DFT results

orthorhombic InAl$_{2}$As$_{2}$Sb in Imm2
functional: PBE+D3(BJ)
lowest optical phonon at the zone centre (negative if imaginary): 48.13 cm⁻¹

monoclinic YSc$_{4}$InN$_{6}$ in Cm, shear strain of +3.6% between the [010] and [001] directions
functional: DFT (PBEsol)
lowest optical phonon at the zone centre (negative if imaginary): 115.7 cm⁻¹

perovskite barium tin oxide, ε_[111] = -0.5%, uniaxial
functional: rigid-ion Morse (force field)
lowest optical phonon at the zone centre (negative if imaginary): 140.1 cm⁻¹

orthorhombic ZrGe$_{3}$O$_{8}$ in Cmmm
functional: DFT (PBEsol)
lowest optical phonon at the zone centre (negative if imaginary): 49.34 cm⁻¹
mean electronic relative permittivity: 4.751
long-wavelength refractive index (mean over directions): 2.180

orthorhombic B$_{2}$NP in Cmm2, pressurized to 4.5 GPa
functional: PBE+D3(BJ)
lowest optical phonon at the zone centre (negative if imaginary): -43.46 cm⁻¹

orthorhombic Zr$_{3}$GeO$_{8}$ in Cmmm
functional: MACE-MPA-0 (machine-learned potential)
lowest optical phonon at the zone centre (negative if imaginary): 70.42 cm⁻¹

orthorhombic Ga$_{2}$PAs in Pmn2$_{1}$
functional: r2SCAN meta-GGA
lowest optical phonon at the zone centre (negative if imaginary): 79.04 cm⁻¹
mean electronic relative permittivity: 10.36
long-wavelength refractive index (mean over directions): 3.218

cubic Cs$_{4}$SeS$_{4}$ in P$\bar{4}$3m, biaxial ε$_{∥}$ = +4.5%, (111) plane
functional: DFT (PBEsol)
lowest optical phonon at the zone centre (negative if imaginary): 21.67 cm⁻¹
mean electronic relative permittivity: 4.244
long-wavelength refractive index (mean over directions): 2.060

BC8 tin
functional: PET-OMAD-S (machine-learned potential)
lowest optical phonon at the zone centre (negative if imaginary): 18.56 cm⁻¹

NbW2 in I4/mmm, -1.6% biaxial strain in the (001) plane
functional: DFT (PBE)
lowest optical phonon at the zone centre (negative if imaginary): 159.6 cm⁻¹

cubic Ag$_{3}$NbS$_{4}$ in P$\bar{4}$3m
functional: PET-MAD-S 1.6 (machine-learned potential)
lowest optical phonon at the zone centre (negative if imaginary): 47.79 cm⁻¹

wurtzite cadmium telluride in P6$_{3}$mc, ε_[1$\bar{1}$00] = +1%, uniaxial
functional: PET-OMat-S+D3(BJ) (machine-learned potential)
lowest optical phonon at the zone centre (negative if imaginary): 24.80 cm⁻¹